Computed values

formula, symmetry, case, method, remark, result, measured
Ta2O5, Cmmm, -0.8% biaxial strain in the (001) plane, LDA, -, directionally averaged hole effective mass (harmonic mean) 2.078 m_e; strain energy 3.789 meV per atom; average in-plane stress (tensile positive) -5.264 GPa, -
CuF₂ (copper fluoride), -, "2D sheet, -1.2% equibiaxial in-plane strain", PBEsol+U, -, directionally averaged hole effective mass (harmonic mean) 2.022 m_e; largest single-site spin moment (m_max) 0.790 μ_B, -
B3AlIn2N6, P31m, -, PBEsol, -, directionally averaged hole effective mass (harmonic mean) 0.641 m_e, -
TiSiO₄, Cmmm, at 5 gigapascals, GLLB-SC, -, directionally averaged hole effective mass (harmonic mean) 2.172 m_e, -
W₃MoS₇Te, -, "2D sheet, -1.2% equibiaxial in-plane strain", GFN1-xTB (tight binding), -, directionally averaged hole effective mass (harmonic mean) 3.539 m_e; strain energy 3.310 meV per atom; avg. in-plane σ2D (tension > 0) -1.506 N/m, -
HfO₂ (hafnium oxide), C2/m, -, r2SCAN, doubtful, directionally averaged hole effective mass (harmonic mean) 4.344 m_e, -
Hg2ZnTe3, C2, +0.5% uniaxial strain along [100], LDA, doubtful, directionally averaged hole effective mass (harmonic mean) 0.486 m_e, -
NaCrSe2, R-3m, +1.5% uniaxial strain along [1-100], r2SCAN, -, directionally averaged hole effective mass (harmonic mean) 0.668 m_e; largest single-site spin moment (m_max) 3.148 μ_B, "unstrained NaCrSe2 (R-3m): ordered moment = 2.3 μB (for Cr, neutron diffraction)"